Computed values

Calculations on an ultrathin sheet of ordered Hf₀.₈Zr₀.₂S₀.₈Se₁.₂ with hybrid DFT (HSE06) yield an E_vac − E_CBM of 4.91 eV.
Calculations on a (010) slab of BaPbHgO₂Br₂ (No. 8) (slab thickness = 6.2 Å) with hybrid DFT (HSE06) yield an E_vac − E_CBM of 2.28 eV.
With DFT (LDA), we obtain for a (100) slab of BeZnS₂ (No. 33) (slab thickness = 12.4 Å) an E_vac − E_CBM of 3.39 eV.
With HISS, we obtain for a (010) slab of Rb₂Cd₂OSe₂ (No. 12) (slab thickness = 10.6 Å) an E_vac − E_CBM of 2.59 eV.